When the reaction SiH3Cl* → SiH2Cl* + H* on Si-terminated TaSi2(10-12) precovered with 7.9 CH3 per nm² (1.53 nm² cell) is calculated with harmonic transition-state theory on r²SCAN+rVV10//rev-vdW-DF2 (remark: the same calculation in rev-vdW-DF2 missed its lab check on clean surfaces' barriers; the surface itself rearranges; the layer has a lower arrangement that the search missed), the log10 of the backward rate constant in s⁻¹ (300 °C, per site at unit coverages) is 1.6.
When MoH2Cp2 adsorbed on Mo(110) is calculated with rev-vdW-DF2 (remark: an adsorbate's ring lies on the surface, and has nearly left its metal; some starts fell apart, so it may be short-lived), the longest Mo-H bond length within the adsorbate is 2.06 Å.